Simulation summary

Within rev-vdW-DF2, Ta<sub>2</sub>W<sub>2</sub>Ge<sub>3</sub>Si<sub>5</sub> [Pm] is found to have an electronic density of states near the Fermi level (within about 0.4 eV) of 0.253 states/eV per atom.
The point defect Co<sub>Ni</sub> (6-fold site) in LaFeNi<sub>4</sub> [P-6m2] (Co doping level: 4.17%) was studied in GGA-PBEsol, where its electronic density of states near the Fermi level (within about 0.4 eV) equals 1.094 states/eV per atom, its spin polarization near E<sub>F</sub> equals -50.28 %, its total magnetization of the cell equals 23.65 Bohr magnetons and its highest spin magnetic moment among all atomic sites equals 2.535 Bohr magnetons.
Within r²SCAN, TaNb<sub>3</sub>N<sub>4</sub> [P-6m2] is found to have an electronic density of states near the Fermi level (within about 0.4 eV) of 0.083 states/eV per atom.
The neutral point defect Sb<sub>B</sub> in GaBNSb [R3m] (28-atom supercell) was studied in rev-vdW-DF2, where its electronic density of states near the Fermi level (within about 0.4 eV) equals 0.197 states/eV per atom.
Within r²SCAN, the point defect Ag<sub>Ti</sub> (6-fold site) in ZrTiCu<sub>2</sub> [Cm] (Ag doping level: 16.7%) is found to have an electronic density of states near the Fermi level (within about 0.4 eV) of 0.898 states/eV per atom.
Within LDA, CsTlBr<sub>3</sub> [Pm-3m] is found to have an electronic density of states near the Fermi level (within about 0.4 eV) of 0.184 states/eV per atom.
Within GGA-PBEsol, Pb substituting for Ti (site 1 of 2) in Hf3Ti2CN4 [R3m] (16.7% Pb) is found to have an electronic density of states near the Fermi level (within about 0.4 eV) of 0.309 states/eV per atom.
zinc-blende SnGe was studied in LDA, where its electronic density of states near the Fermi level (within about 0.4 eV) equals 0.055 states/eV per atom, its shear modulus (VRH average) equals 32.68 GPa, its Young's modulus E in the Hill approximation equals 81.94 GPa, its Poisson's ratio (Voigt–Reuss–Hill average) equals 0.254, its speed of sound (longitudinal, polycrystalline) equals 4.199 km/s and its transverse sound velocity v<sub>t</sub> of the polycrystalline aggregate equals 2.412 km/s.
Within LDA, the point defect Ti<sub>Zr</sub> in rock-salt zirconium(IV) carbide (on 1 of 16 sublattice sites) is found to have an electronic density of states near the Fermi level (within about 0.4 eV) of 0.158 states/eV per atom.
ThSc3As4 [Pm-3m] was studied in r²SCAN, where its electronic density of states near the Fermi level (within about 0.4 eV) equals 0.286 states/eV per atom.
The point defect K<sub>Ba</sub> in BaPtP [P2<sub>1</sub>3] (K doping level: 25%) was studied in MS2 (remark: doubtful: the average over energy may be far from the value at the Fermi level itself, and can even change the other way), where its electronic density of states near the Fermi level (within about 0.4 eV) equals 0.376 states/eV per atom.
A neutral Ti vacancy in TiTaCN [R3m] (28-atom cell) was studied in GGA-PBE, where its electronic density of states near the Fermi level (within about 0.4 eV) equals 0.274 states/eV per atom.
Within r²SCAN, Ag6InSn [P4/mmm] is found to have an electronic density of states near the Fermi level (within about 0.4 eV) of 0.293 states/eV per atom.
Within GGA-PBE, Li<sub>3</sub>TlTeSe<sub>2</sub> [P4/mmm] is found to have an electronic density of states near the Fermi level (within about 0.4 eV) of 0.296 states/eV per atom.
LaCoO<sub>3</sub> (lanthanum cobaltate) [R-3c] was studied in GGA-PBE, where its electronic density of states near the Fermi level (within about 0.4 eV) equals 0.504 states/eV per atom.
Within PBE+SOC, the point defect Y<sub>Hf</sub> in C11b HfPd<sub>2</sub> (doped with 20% yttrium and biaxially strained by +2.4% in the (001) plane) is found to have an electronic density of states near the Fermi level (within about 0.4 eV) of 0.604 states/eV per atom.
The neutral point defect V<sub>Rh</sub> (next to 4 Hf, 1 In, 3 Li and 6 Rh) in LiHf<sub>2</sub>Rh<sub>4</sub>In [R-3m] (32-atom supercell) was studied in GGA-PBE, where its electronic density of states near the Fermi level (within about 0.4 eV) equals 0.391 states/eV per atom.
Within GGA-PBE, Mn6IrPt [P-6m2] (under +1% of biaxial strain in the (0001) plane) is found to have an electronic density of states near the Fermi level (within about 0.4 eV) of 0.922 states/eV per atom.
Within MS2, Fe<sub>2</sub>CoPd [Pmma] is found to have an electronic density of states near the Fermi level (within about 0.4 eV) of 0.561 states/eV per atom, a spin polarization near E<sub>F</sub> of -54.30 % and a highest spin magnetic moment among all atomic sites of 3.002 Bohr magnetons.
The point defect Y<sub>Ta</sub> in a sheet of TaSe<sub>2</sub> (tantalum(IV) selenide) (Y doping level: 25%) was studied in r²SCAN (remark: doubtful: the average over energy may be far from the value at the Fermi level itself, and can even change the other way), where its electronic density of states near the Fermi level (within about 0.4 eV) equals 0.331 states/eV per atom.
Within GGA-PBEsol, Si<sub>2</sub>CGe [P3m1] is found to have an electronic density of states near the Fermi level (within about 0.4 eV) of 0.237 states/eV per atom.
Co<sub>2</sub>Pd<sub>2</sub>Ag<sub>5</sub>Sn<sub>3</sub> [P3m1] was studied in GGA-PBE, where its electronic density of states near the Fermi level (within about 0.4 eV) equals 0.573 states/eV per atom, its spin polarization near E<sub>F</sub> equals -45.53 % and its highest spin magnetic moment among all atomic sites equals 1.788 Bohr magnetons.
The point defect P<sub>Ge</sub> (site 9 of 12) in Ge<sub>3</sub>C [R3m] (P doping level: 2.78%) was studied in GGA-PBEsol, where its electronic density of states near the Fermi level (within about 0.4 eV) equals 0.189 states/eV per atom.
Fe<sub>3</sub>Pt<sub>6</sub>Ni<sub>2</sub>Ag [C2/m] was studied in WC, where its electronic density of states near the Fermi level (within about 0.4 eV) equals 0.875 states/eV per atom, its spin polarization near E<sub>F</sub> equals -51.58 % and its highest spin magnetic moment among all atomic sites equals 3.255 Bohr magnetons.